Formula & System & Functional & Remark & Result \\
\hline
4H-SiC & C-Sc pair (C$_{i}$–Sc$_{Si}$), on the quasi-cubic site of Si, net spin 0 μB at charge -1 and 1 μB at charge -2 & DFT-r2SCAN & such values missed their lab check & E(q = -1, R$_{eq}$ of q = -2) − E(q = -1, R$_{eq}$ of q = -1) 0.43 eV; S (q = -1, from the q = -2 geometry) 7.5; effective phonon energy ħΩ in charge state -1, along the -1/-2 configuration coordinate 51 meV; E(q = -2, R$_{eq}$ of q = -1) − E(q = -2, R$_{eq}$ of q = -2) 0.40 eV; S (q = -2, from the q = -1 geometry) 7.3; effective phonon energy ħΩ in charge state -2, along the -1/-2 configuration coordinate 47 meV \\
baddeleyite-type HfO$_2$ & vacancy-W pair (V$_{Hf}$–W$_{Hf}$), net spin 1 μB at charge -1 and 0 μB at charge -2 & DFT-r2SCAN & one charge is never the lowest (negative U); from an extrapolated curve; such values missed their lab check & E(q = -1, R$_{eq}$ of q = -2) − E(q = -1, R$_{eq}$ of q = -1) 1.14 eV; S (q = -1, from the q = -2 geometry) 35 \\